BiSnAu (F-43m, No. 216) by MACE-MPA-0 (machine-learned potential) → shear modulus (Hill average) 6.09 GPa, Young's modulus (Hill average) 17.63 GPa, elastic constant C11 77.52 GPa, elastic constant C12 44.61 GPa, elastic constant C44 2.66 GPa, Poisson's ratio (Hill average) 0.447